Computed values

[BLYP] SnGeSi18 (Cm) (remark: doubtful): electron effective mass = 0.28 m_0
[r2SCAN+D3(BJ)] In2SeS (R3m): electron effective mass = 0.14 m_0
[LAK] PbSb2O3S3 (Cm): electron effective mass = 0.77 m_0
[GGA-PBEsol] Cs3RbSe6 (Cm): electron effective mass = 0.47 m_0
[GGA-PBE] HfZrTiSiO8 (I-4m2): electron effective mass = 1.78 m_0
[DFT-LDA] Al4SnSiO10 (Amm2): electron effective mass = 0.55 m_0
[DFT-LDA] Sc3In3AlGaN8 (Cm): electron effective mass = 0.44 m_0
[GFN1-xTB (tight binding)] Zr2Se3S, 2D form: electron effective mass = 1.46 m_0